Simulation summary

| Compound | Space group | Case | Method | e²qQ/h of ⁷³Ge [MHz] | Site spin magnetisation (Voronoi-cell integration) [electrons] |
|---|---|---|---|---|---|
| alpha-quartz GeO2 | P3121 | Al on Ge's site next to a vacancy of O, charge 0, spin 1/2, about C1 symmetry, nucleus: Ge with 3 O at 1.76 to 1.78 Å, with the most spin | r2SCAN on HSE06 geometries | -9.35 | 0.601 |